Calculated properties

According to Stillinger-Weber (force field), a sheet of WMoTe4 (+0.75% uniaxial strain in its plane, at right angles to a shortest lattice vector) has an energy relative to the unstrained cell of 0.526 meV/atom and a uniaxial stress, positive in tension of 0.610 N/m.

At the DFT-PBEsol level, orthorhombic TiSnS₄ [Imma] (biaxially strained by -1.5% in the (001) plane) shows an energy relative to the unstrained cell of 2.306 meV/atom and a mean in-plane stress, positive in tension of -1.190 GPa.

At the DFT-PBEsol level, Mg2LaTaO6 [R-3] (-2% biaxial strain in the (0001) plane) shows an energy relative to the unstrained cell of 10.94 meV/atom and a mean in-plane stress, positive in tension of -6.726 GPa.

At the PET-OMat-S (machine-learned potential) level, orthorhombic Ti₂TaPd₃Ge₃ [Amm2] (biaxially strained by +3% in the (100) plane) shows an energy relative to the unstrained cell of 11.44 meV/atom and a mean in-plane stress, positive in tension of 3.273 GPa.

According to PBE+D3(BJ), trigonal WMoS₃Se [P3m1] (biaxially strained by -0.5% in the (0001) plane) has an energy relative to the unstrained cell of 0.761 meV/atom and a mean in-plane stress, positive in tension of -1.388 GPa.

According to DFT-r2SCAN, BeO [P42/mnm] (+1% biaxial strain in the (001) plane) has an energy relative to the unstrained cell of 1.840 meV/atom and a mean in-plane stress, positive in tension of 4.199 GPa.

At the PET-OMat-S (machine-learned potential) level, Ba2TiTaO6 [P4/mmm] (+2% biaxial strain in the (100) plane) shows an energy relative to the unstrained cell of 9.820 meV/atom and a mean in-plane stress, positive in tension of 5.508 GPa.

At the PET-OMat-S (machine-learned potential) level, defect chalcopyrite CdAl2Te4 [I-4] (+3% biaxial strain in the (001) plane) shows an energy relative to the unstrained cell of 5.919 meV/atom and a mean in-plane stress, positive in tension of 0.853 GPa.

According to PET-OMAD-S (machine-learned potential), Rh5B4 [P63/mmc] (-1.5% uniaxial strain along [11-20]) has an energy relative to the unstrained cell of 1.628 meV/atom and a uniaxial stress, positive in tension of -3.255 GPa.

At the optB88-vdW level, costibite CoSbS [Pmn21] (-2% biaxial strain in the (100) plane) shows an energy relative to the unstrained cell of 10.66 meV/atom and a mean in-plane stress, positive in tension of -5.034 GPa.

According to DFT-PBEsol, orthorhombic ordered In₀.₅Ga₀.₅Se [I222] (uniaxial [010] strain of +0.5%) has an energy relative to the unstrained cell of 0.049 meV/atom and a uniaxial stress, positive in tension of 0.202 GPa.

According to MACE-MPA-0 (machine-learned potential), ζ-Nb₄C₃ (uniaxial [112̄0] strain of -0.5%) (remark: doubtful: the cells may differ in a second way, such as a distortion that only some of them made, so their differences needn't come from the stated change) has an energy relative to the unstrained cell of -0.156 meV/atom and a uniaxial stress, positive in tension of -1.391 GPa.